First-principles data

Cd₄S₂SeTe (Pm) by PBEsol → atomic volume 27.8 A^3/atom